a free-standing (-201) film of 6 cation layers cut from θ (C2/m) Al2O3, indexed on a 11.8 × 2.9 × 5.6 Å cell, 2×1 cell, with 2 H2O taken up on each face per 41 Å² cell / r2SCAN+rVV10 (remark: not checked against measurements) / cation sublattice layer spacing L1–L2 (L1 at the surface, both faces averaged): 1.808 angstrom / cation sublattice layer spacing L2–L3 (L1 at the surface, both faces averaged): 2.771 angstrom / cation sublattice layer spacing L3–L4 (L1 at the surface, both faces averaged): 1.758 angstrom
freestanding (011)-oriented HfO₂ thin film 8 cation layers thick, cut from the ferroelectric orthorhombic Pca2_1 phase, polar axis [001], replacements of 3 O by 2 N, 1 per side per 37 Å² cell / r2SCAN+rVV10 (remark: not checked against measurements) / cation layer 1–2 spacing (numbering from the +P face): 1.615 angstrom / cation layer 3–4 spacing (numbering from the +P face): 1.694 angstrom / cation layer 4–5 spacing (numbering from the +P face): 1.828 angstrom